compound, space group, system, theory, remark, result
ordered Y3Sc0.5Ga0.5N4, C2/m, -, PET-OMAD-S (machine-learned potential), -, cell volume per atom 13.3 Å3/atom
Ga3InN4, Cm, -, GGA-PBE, without LO-TO splitting, highest-frequency Γ mode without LO–TO splitting 642 cm^-1
ordered Mg0.25Cd0.25Zn0.5O, P3m1, -, GGA-PBEsol, -, cell volume per atom 12.9 Å3/atom
N3Nb2Ti, C2/m, Immm order, r²SCAN, -, average DOS within approximately ±0.4 eV of the Fermi level 0.416 states/eV per atom; energy relative to the ordered C2/m structure 5.980 meV/atom
ordered MgGe0.5Si0.5N2, Pc, at 5 GPa, GGA-PBEsol, -, low-frequency dielectric constant 8.7
Fe2Ni3Pt3, P-4m2, -, EAM (force field), -, cell volume per atom 12.2 Å3/atom
Hg2Pb3Te6Zn, P3m1, -, r²SCAN, -, formation energy per atom -0.28 eV atom⁻¹
Al2CoCu, P4/mmm, -, GGA-PBE, -, net spin moment 0.12 Bohr magnetons per atom